First-principles data

Ru3LuB (space group Pm-3m), constrained to the HfRu3B lattice; MS2; density of electronic states g(E) within roughly 0.2 eV on either side of the Fermi level 1.101 states/eV per atom